{"compound": "LaScCu3", "space_group": "Cmcm", "method": "r²SCAN", "remark": "metallic, and in good metals electrons carry most of the heat", "bulk over shear modulus": 4.48, "longitudinal sound speed [km/s]": 3.93, "transverse sound speed [km/s]": 1.63, "mean sound speed [km/s]": 1.85, "Debye temperature [K]": 205, "minimum lattice thermal conductivity [W/(m K)]": 0.56}
{"compound": "Y2MgIrO6", "space_group": "P21/c", "method": "r²SCAN", "bulk over shear modulus": 2.44, "longitudinal sound speed [km/s]": 6.28, "transverse sound speed [km/s]": 3.23, "mean sound speed [km/s]": 3.62, "Debye temperature [K]": 479, "minimum lattice thermal conductivity [W/(m K)]": 1.4}
{"compound": "PbNb5Se8", "space_group": "C2/m", "method": "r²SCAN", "remark": "metallic, and in good metals electrons carry most of the heat", "bulk over shear modulus": 2.07, "longitudinal sound speed [km/s]": 4.03, "transverse sound speed [km/s]": 2.19, "mean sound speed [km/s]": 2.44, "Debye temperature [K]": 263, "minimum lattice thermal conductivity [W/(m K)]": 0.61}
{"compound": "MnIr3Al2", "space_group": "P4/mmm", "method": "r²SCAN", "remark": "metallic, and in good metals electrons carry most of the heat", "bulk over shear modulus": 1.86, "longitudinal sound speed [km/s]": 5.43, "transverse sound speed [km/s]": 3.04, "mean sound speed [km/s]": 3.38, "Debye temperature [K]": 421, "minimum lattice thermal conductivity [W/(m K)]": 1.1}
{"compound": "ZrNb3Fe8", "space_group": "R3m", "method": "r²SCAN", "remark": "metallic, and in good metals electrons carry most of the heat", "bulk over shear modulus": 1.76, "longitudinal sound speed [km/s]": 5.90, "transverse sound speed [km/s]": 3.35, "mean sound speed [km/s]": 3.73, "Debye temperature [K]": 461, "minimum lattice thermal conductivity [W/(m K)]": 1.2}
{"compound": "La3PdIn5", "space_group": "P-62m", "method": "r²SCAN", "remark": "metallic, and in good metals electrons carry most of the heat", "bulk over shear modulus": 1.70, "longitudinal sound speed [km/s]": 3.84, "transverse sound speed [km/s]": 2.20, "mean sound speed [km/s]": 2.45, "Debye temperature [K]": 243, "minimum lattice thermal conductivity [W/(m K)]": 0.51}
{"compound": "K3Ba2US6", "space_group": "C2/m", "method": "r²SCAN+rVV10", "bulk over shear modulus": 1.71, "longitudinal sound speed [km/s]": 3.95, "transverse sound speed [km/s]": 2.26, "mean sound speed [km/s]": 2.51, "Debye temperature [K]": 241, "minimum lattice thermal conductivity [W/(m K)]": 0.49}
{"compound": "HgBiSb", "space_group": "P21/m", "method": "r²SCAN+rVV10", "remark": "metallic, and in good metals electrons carry most of the heat", "bulk over shear modulus": 2.31, "longitudinal sound speed [km/s]": 1.75, "transverse sound speed [km/s]": 0.92, "mean sound speed [km/s]": 1.03, "Debye temperature [K]": 94, "minimum lattice thermal conductivity [W/(m K)]": 0.19}
{"compound": "LaSc3Al8", "space_group": "R3m", "method": "r²SCAN", "remark": "metallic, and in good metals electrons carry most of the heat", "bulk over shear modulus": 1.37, "longitudinal sound speed [km/s]": 6.91, "transverse sound speed [km/s]": 4.20, "mean sound speed [km/s]": 4.64, "Debye temperature [K]": 516, "minimum lattice thermal conductivity [W/(m K)]": 1.2}
{"compound": "NiSe3O9", "space_group": "Cc", "method": "r²SCAN+U", "bulk over shear modulus": 2.08, "longitudinal sound speed [km/s]": 3.96, "transverse sound speed [km/s]": 2.14, "mean sound speed [km/s]": 2.39, "Debye temperature [K]": 293, "minimum lattice thermal conductivity [W/(m K)]": 0.78}
{"compound": "Sr2ZnZrS5", "space_group": "Cmc21", "method": "r²SCAN", "bulk over shear modulus": 1.73, "longitudinal sound speed [km/s]": 4.83, "transverse sound speed [km/s]": 2.76, "mean sound speed [km/s]": 3.06, "Debye temperature [K]": 321, "minimum lattice thermal conductivity [W/(m K)]": 0.71}
{"compound": "Ca5ZnO6", "space_group": "C2/m", "method": "r²SCAN", "bulk over shear modulus": 1.78, "longitudinal sound speed [km/s]": 7.53, "transverse sound speed [km/s]": 4.27, "mean sound speed [km/s]": 4.75, "Debye temperature [K]": 600, "minimum lattice thermal conductivity [W/(m K)]": 1.6}
{"compound": "VMnNiPt", "space_group": "Pmmm", "method": "r²SCAN", "remark": "metallic, and in good metals electrons carry most of the heat", "bulk over shear modulus": 1.71, "longitudinal sound speed [km/s]": 5.31, "transverse sound speed [km/s]": 3.04, "mean sound speed [km/s]": 3.38, "Debye temperature [K]": 426, "minimum lattice thermal conductivity [W/(m K)]": 1.1}
{"compound": "NiNTe", "space_group": "P21/c", "method": "r²SCAN+rVV10", "remark": "metallic, and in good metals electrons carry most of the heat", "bulk over shear modulus": 1.49, "longitudinal sound speed [km/s]": 2.45, "transverse sound speed [km/s]": 1.46, "mean sound speed [km/s]": 1.62, "Debye temperature [K]": 172, "minimum lattice thermal conductivity [W/(m K)]": 0.38}
{"compound": "Sr10Ge6F", "space_group": "I-42m", "method": "r²SCAN", "remark": "metallic, and in good metals electrons carry most of the heat", "bulk over shear modulus": 1.45, "longitudinal sound speed [km/s]": 3.97, "transverse sound speed [km/s]": 2.38, "mean sound speed [km/s]": 2.64, "Debye temperature [K]": 251, "minimum lattice thermal conductivity [W/(m K)]": 0.50}
{"compound": "KCeTe2", "space_group": "R-3m", "method": "r²SCAN+rVV10", "bulk over shear modulus": 1.66, "longitudinal sound speed [km/s]": 3.30, "transverse sound speed [km/s]": 1.90, "mean sound speed [km/s]": 2.11, "Debye temperature [K]": 188, "minimum lattice thermal conductivity [W/(m K)]": 0.35}